Within optB88-vdW//rev-vdW-DF2, CH3CHOH adsorbed on C6H6-precovered Mo(110) with 1.7 C6H6 per nm² (surface cell area 1.75 nm²) (remark: the same calculation in rev-vdW-DF2 missed its lab check on clean surfaces; the clean surface's cell may differ in width) is found to have a weakening of adsorption relative to the clean surface (positive if weaker) of 0.28 eV.

NH2NH* on hfac-precovered Ir(111) (1.9 hfac/nm²) (1.61 nm² cell, hfac: hexafluoroacetylacetonate) was studied in optB88-vdW//rev-vdW-DF2 (remark: the same calculation in rev-vdW-DF2 missed its lab check on clean surfaces; the clean surface's cell may differ in width), where its weakening of adsorption relative to the clean surface (positive if weaker) equals -0.29 eV.

Within optB88-vdW//rev-vdW-DF2, Rh(EtCp)(CO)2 adsorbed on Rh(111) precovered with 7.6 CO per nm² (1.57 nm² cell) (remark: the same calculation in rev-vdW-DF2 missed its lab check on clean surfaces; it may split as it lands) is found to have a weakening of adsorption relative to the clean surface (positive if weaker) of 0.35 eV.

Within r2SCAN+rVV10//rev-vdW-DF2, chd adsorbed on Ru(0001) precovered with 1.3 dmpd per nm² (1.59 nm² cell, chd: 1,3-cyclohexadiene, dmpd: 2,4-dimethylpentadienyl) (remark: the same calculation in rev-vdW-DF2 missed its lab check on clean surfaces; the clean surface's cell may differ in width) is found to have a weakening of adsorption relative to the clean surface (positive if weaker) of 0.42 eV.